- bare rutile SnO2(110), recoil ejection of Sn from the surface, kick along the outward normal to the Sn atom, which has 5 Sn-O bonds to the surface and lies 1.59 Å below the highest atom, 1.29 nm² cell at 0 K, one trajectory after a recoil of 16.08 eV: r²SCAN molecular dynamics magnetic moment within the Sn's atomic spheres (at 89.61 fs) 0.19 μB, magnetic moment within the Sn's atomic spheres (at 110.61 fs) 0.38 μB, magnetic moment within the Sn's atomic spheres (at 134.61 fs) 0.46 μB